First-principles data

At the HSE06@PBE level, a 2D sheet of SnSb2Te4 (under an in-plane biaxial strain of +3%) (remark: doubtful: the k-points may have missed a band edge, or a crossing of bands) shows a VBM depth below vacuum of 5.3 eV.

According to PBE+rVV10L, a sheet of Ga8Te2Se5S has a VBM depth below vacuum of 5.6 eV.